Relaxed structures from a DFT study of Zr on Sb's site in BiSbTe3 (P2/m)

They can include metastable forms and reference structures, such as a clean host or a free molecule. Learned potentials proposed many of the starting structures, and made any amorphous part.

A periodic cell (Bi10Sb9Te30Zr, charge +1), relaxed in r2SCAN+rVV10 with forces of up to 0.11 eV/Å left:
50
Lattice="-7.5259 8.6777 0.0044 5.0161 4.3389 10.3884 2.5098 8.6777 -10.3928" pbc="T T T"
Sb 1.284 10.863 -8.42
Bi -2.528 13.016 -8.42
Te 0.091 8.696 -6.685
Te 0.093 13.03 -6.722
Te 3.712 10.855 -6.635
Te -3.817 15.193 -6.624
Te -1.208 6.493 -3.792
Te -1.197 15.185 -3.759
Te -5.095 13.017 -3.677
Te 2.363 8.751 -3.617
Te -1.093 10.852 -3.644
Te 2.397 12.932 -3.586
Bi -2.51 8.649 -2.053
Bi 5.054 13.003 -2.063
Bi -2.511 17.341 -2.058
Sb 1.218 6.495 -2.016
Sb -6.278 10.826 -2.004
Bi -2.5 13.027 -2.018
Sb 1.257 15.18 -1.992
Zr 1.248 10.84 -1.868
Te 0.053 8.776 -0.101
Te 3.662 10.859 -0.107
Te 0.083 12.921 -0.086
Te 0.001 4.337 -0.027
Te -3.755 6.517 -0.022
Te 3.747 6.508 -0.021
Te -3.751 10.835 -0.01
Te 3.767 15.183 -0.012
Te -0.005 17.346 -0.033
Te 0.004 21.68 0
Bi 2.494 4.344 2.004
Sb -1.251 6.479 2.014
Bi -5.02 8.707 2.015
Bi 2.498 8.679 2.042
Sb -1.239 10.847 2.001
Sb 6.349 10.894 2.043
Sb -1.266 15.22 2.011
Bi 2.503 13.024 2.051
Te 5.106 8.644 3.686
Te -2.409 8.672 3.677
Te -2.416 12.987 3.673
Te 1.203 15.193 3.727
Te 1.219 6.505 3.754
Te 1.212 10.838 3.773
Te 3.823 6.495 6.608
Te -3.713 10.837 6.613
Te -0.091 8.678 6.695
Te -0.081 13.023 6.685
Bi 2.517 8.654 8.343
Sb -1.272 10.827 8.387

A periodic cell (Bi20Sb19Te60Zr, charge +1), relaxed in r2SCAN+rVV10:
100
Lattice="10.0357 4.3389 -10.3972 -2.5098 13.0166 10.3928 12.5419 4.3389 10.384" pbc="T T T"
Te 7.598 4.339 -6.713
Te 11.224 6.516 -6.651
Te 13.876 6.513 -3.781
Te 6.449 6.507 -3.663
Te 9.911 4.438 -3.586
Te 9.917 8.586 -3.582
Bi 12.571 8.685 -2.054
Bi 5.025 4.339 -2.044
Sb 16.303 6.509 -2.021
Sb 8.77 10.867 -2.013
Zr 8.765 6.515 -1.865
Te 7.589 4.449 -0.108
Te 11.166 6.512 -0.109
Te 7.589 8.572 -0.102
Te 3.772 2.176 -0.023
Te 3.766 6.51 -0.015
Te 15.052 8.679 -0.021
Te 11.29 10.848 -0.018
Te 7.529 13.016 -0.02
Bi 2.485 4.345 2.011
Bi 10.033 4.333 2.036
Sb 6.278 6.513 2.011
Sb 13.855 6.515 2.025
Bi 2.482 8.669 2.012
Bi 10.036 8.691 2.032
Bi 17.569 8.7 1.989
Sb 6.271 10.889 2.02
Sb 13.823 10.859 1.965
Sb 21.341 10.862 1.985
Bi 10.034 13.028 1.996
Bi 17.559 13.02 2.02
Sb 6.297 15.213 1.968
Sb 13.826 15.168 1.956
Bi 10.005 17.36 2.006
Te 5.089 4.359 3.672
Te 1.184 6.513 3.741
Te 16.234 6.51 3.725
Te 5.087 8.669 3.673
Te 12.607 8.693 3.678
Te 16.236 10.847 3.725
Te 8.728 10.855 3.738
Te 5.081 13.007 3.666
Te 12.619 13.036 3.663
Te 20.142 13.018 3.683
Te 8.714 15.193 3.729
Te 16.239 15.197 3.732
Te 12.618 17.375 3.664
Te 8.72 6.518 3.753
Te 3.838 6.503 6.63
Te 11.357 6.511 6.616
Te 3.829 10.836 6.619
Te 11.36 10.854 6.616
Te 3.828 15.183 6.615
Te 11.36 15.192 6.62
Te 18.884 15.19 6.606
Te 7.462 4.34 6.681
Te -0.074 8.677 6.699
Te 7.462 8.676 6.683
Te 14.986 8.673 6.689
Te 7.451 13.018 6.693
Te 14.989 13.019 6.686
Te 14.988 17.357 6.676
Bi 10.043 4.344 8.337
Bi 10.05 8.689 8.332
Bi 2.519 13.018 8.339
Bi 10.043 13.019 8.346
Bi 17.572 13.023 8.325
Bi 10.05 17.359 8.327
Bi 17.574 17.363 8.332
Sb 6.272 6.504 8.379
Sb 13.784 6.512 8.374
Bi 2.52 8.681 8.352
Sb 6.258 10.844 8.379
Sb -1.268 10.859 8.385
Sb 13.787 10.85 8.383
Sb 6.255 15.177 8.377
Sb 13.79 15.193 8.375
Te 12.54 4.341 10.378
Te 8.786 6.515 10.379
Te 5.023 8.682 10.382
Te 12.542 8.678 10.375
Te 8.781 10.849 10.373
Te 1.259 10.855 10.375
Te 5.022 13.026 10.363
Te 12.541 13.02 10.374
Te 8.78 15.194 10.371
Te 16.311 15.181 10.363
Te 12.533 17.36 10.365
Te 16.307 19.525 10.364
Sb 11.3 10.846 12.376
Bi 7.521 13.011 12.394
Sb 3.757 15.147 12.41
Sb 11.297 15.174 12.359
Bi 15.028 17.339 12.365
Te 10.1 13.022 14.062
Te 6.216 15.194 14.133
Te 13.726 15.191 14.118
Te 10.092 17.354 14.068
Te 8.848 15.191 17.009
Te 12.471 17.354 17.07

A periodic cell (Bi10Sb9Te30Zr, charge +1), relaxed in HSE06:
50
Lattice="-7.5259 8.6777 0.0044 5.0161 4.3389 10.3884 2.5098 8.6777 -10.3928" pbc="T T T"
Sb 1.29 10.868 -8.431
Bi -2.529 13.016 -8.443
Te 0.1 13.043 -6.771
Te 0.091 8.693 -6.723
Te 3.71 10.858 -6.682
Te -3.825 15.191 -6.677
Te -1.196 6.494 -3.749
Te -1.189 15.183 -3.716
Te 2.351 8.766 -3.583
Te -1.077 10.843 -3.598
Te -5.107 13.017 -3.643
Te 2.389 12.922 -3.546
Bi 5.044 12.995 -2.055
Sb 1.228 6.502 -2.014
Bi -2.509 8.651 -2.05
Sb -6.276 10.822 -2.004
Bi -2.494 13.017 -2.014
Sb 1.258 15.168 -1.987
Bi -2.519 17.336 -2.049
Zr 1.252 10.839 -1.836
Te 0.06 8.791 -0.112
Te 3.642 10.854 -0.113
Te 0.09 12.905 -0.096
Te 0.003 4.339 -0.023
Te -3.754 6.517 -0.022
Te 3.751 6.507 -0.02
Te -3.751 10.833 -0.008
Te 3.764 15.186 -0.007
Te 0.003 17.343 -0.029
Te -0.002 21.682 0.01
Bi 2.496 4.347 1.989
Sb -1.249 6.485 2.017
Bi -5.017 8.713 1.999
Bi 2.495 8.679 2.027
Sb -1.241 10.853 2.002
Sb 6.349 10.901 2.039
Bi 2.501 13.029 2.041
Sb -1.268 15.224 2.013
Te -2.405 8.677 3.648
Te -2.413 12.985 3.647
Te 1.223 6.513 3.708
Te 5.106 8.631 3.657
Te 1.208 10.84 3.732
Te 1.195 15.195 3.685
Te 3.824 6.492 6.652
Te -0.1 8.678 6.732
Te -3.708 10.837 6.658
Te -0.088 13.018 6.716
Bi 2.517 8.653 8.355
Sb -1.269 10.819 8.396

A periodic cell (Bi10Sb9Te30Zr, net moment 1 μB), relaxed in HSE06:
50
Lattice="-7.5259 8.6777 0.0044 5.0161 4.3389 10.3884 2.5098 8.6777 -10.3928" pbc="T T T"
Bi -2.525 13.015 -8.468
Sb 1.295 10.864 -8.449
Te 0.09 13.033 -6.784
Te 0.091 8.69 -6.74
Te 3.699 10.848 -6.702
Te -3.838 15.183 -6.687
Te -1.199 6.489 -3.755
Te -1.19 15.192 -3.712
Te 2.358 8.779 -3.577
Te -1.082 10.862 -3.603
Te 2.378 12.936 -3.561
Te -5.103 13.032 -3.634
Bi -2.504 8.662 -2.061
Bi 5.039 12.988 -2.072
Bi -2.52 17.34 -2.057
Sb 1.225 6.488 -2.01
Sb -6.28 10.806 -1.983
Bi -2.517 13.033 -2.003
Sb 1.249 15.164 -1.971
Zr 1.253 10.85 -1.843
Te 0.062 8.798 -0.12
Te 3.636 10.853 -0.11
Te 0.072 12.904 -0.09
Te 0.006 4.341 -0.041
Te -3.762 6.518 -0.036
Te 3.745 6.513 -0.028
Te -3.76 10.832 -0.012
Te 7.519 13.01 -0.013
Te 3.758 15.181 -0.019
Te -0.003 17.345 -0.042
Bi 2.497 4.34 1.974
Sb -1.263 6.48 2.015
Bi -5.023 8.706 1.981
Bi 2.486 8.677 2.013
Sb -1.248 10.852 2.005
Sb 6.352 10.905 2.046
Bi 2.505 13.021 2.022
Sb -1.268 15.227 2.01
Te 5.096 8.62 3.634
Te -2.429 8.654 3.634
Te -2.426 12.972 3.625
Te 1.207 6.504 3.692
Te 1.199 10.839 3.719
Te 1.202 15.196 3.663
Te -3.697 10.839 6.649
Te 3.825 6.485 6.651
Te -0.107 8.679 6.736
Te -0.081 13.032 6.722
Bi 2.514 8.65 8.345
Sb -1.27 10.81 8.406

A periodic cell (Bi10Sb9Te30Zr, charge +1), relaxed in DD-RSH-CAM:
50
Lattice="-7.5259 8.6777 0.0044 5.0161 4.3389 10.3884 2.5098 8.6777 -10.3928" pbc="T T T"
Sb 1.287 10.866 -8.423
Bi -2.526 13.018 -8.426
Te 0.091 8.693 -6.697
Te 3.713 10.857 -6.651
Te 0.099 13.038 -6.745
Te -3.819 15.19 -6.644
Te -1.201 6.495 -3.78
Te -5.107 13.02 -3.667
Te -1.192 15.185 -3.747
Te 2.342 8.772 -3.603
Te -1.07 10.844 -3.619
Te 2.385 12.917 -3.564
Bi -2.51 8.65 -2.06
Bi 5.045 12.998 -2.067
Bi -2.52 17.339 -2.061
Sb 1.226 6.504 -2.018
Sb -6.278 10.824 -2.008
Bi -2.495 13.019 -2.025
Sb 1.257 15.169 -1.992
Zr 1.251 10.84 -1.848
Te 0.056 8.788 -0.111
Te 3.645 10.857 -0.115
Te 0.091 12.909 -0.095
Te 0.002 4.34 -0.026
Te -3.754 6.518 -0.023
Te 3.75 6.507 -0.021
Te -3.751 10.834 -0.01
Te 3.765 15.185 -0.008
Te 0.001 17.343 -0.031
Te -0.001 21.68 0.006
Bi 2.498 4.346 2.003
Sb -1.246 6.485 2.019
Bi -5.017 8.71 2.013
Bi 2.499 8.68 2.04
Sb -1.238 10.85 2.004
Sb 6.347 10.895 2.046
Sb -1.267 15.219 2.016
Bi 2.503 13.027 2.052
Te 1.228 6.513 3.736
Te 5.107 8.633 3.683
Te -2.402 8.674 3.67
Te -2.412 12.982 3.67
Te 1.196 15.195 3.71
Te 1.212 10.838 3.762
Te 3.821 6.494 6.62
Te -3.712 10.837 6.628
Te -0.102 8.679 6.708
Te -0.09 13.022 6.692
Bi 2.515 8.654 8.342
Sb -1.271 10.823 8.39

A periodic cell (Bi10Sb9Te30Zr, net moment 1 μB), relaxed in DD-RSH-CAM with forces of up to 0.10 eV/Å left:
50
Lattice="-7.5259 8.6777 0.0044 5.0161 4.3389 10.3884 2.5098 8.6777 -10.3928" pbc="T T T"
Bi -2.526 13.016 -8.452
Sb 1.291 10.862 -8.436
Te 0.084 13.03 -6.761
Te 0.088 8.692 -6.718
Te 3.707 10.851 -6.667
Te -3.829 15.176 -6.652
Te -1.209 6.489 -3.793
Te -5.098 13.031 -3.657
Te -1.198 15.191 -3.744
Te 2.356 8.778 -3.6
Te -1.082 10.867 -3.628
Te 2.38 12.932 -3.58
Bi -2.499 8.657 -2.068
Bi 5.046 12.992 -2.08
Bi -2.511 17.341 -2.065
Sb 1.214 6.492 -2.011
Sb -6.285 10.814 -1.987
Bi -2.508 13.04 -2.008
Sb 1.244 15.166 -1.972
Zr 1.251 10.848 -1.858
Te 0.053 8.789 -0.109
Te 3.647 10.855 -0.109
Te 0.07 12.913 -0.079
Te 0.002 4.343 -0.042
Te -3.759 6.52 -0.037
Te 3.743 6.514 -0.029
Te -3.758 10.832 -0.015
Te 3.762 15.18 -0.022
Te -0.009 17.343 -0.043
Te -0.009 21.682 -0.012
Bi 2.492 4.341 1.986
Sb -1.257 6.482 2.013
Bi -5.03 8.701 1.994
Bi 2.488 8.679 2.022
Sb -1.242 10.848 2.003
Bi 2.502 13.02 2.032
Sb -1.265 15.217 2.003
Sb 6.352 10.891 2.052
Te -2.426 12.976 3.643
Te 1.218 6.508 3.72
Te 5.097 8.627 3.654
Te -2.429 8.652 3.652
Te 1.209 10.838 3.749
Te 1.204 15.195 3.687
Te 3.814 6.49 6.619
Te -3.707 10.837 6.616
Te -0.102 8.675 6.713
Te -0.079 13.034 6.699
Bi 2.516 8.652 8.335
Sb -1.273 10.817 8.4
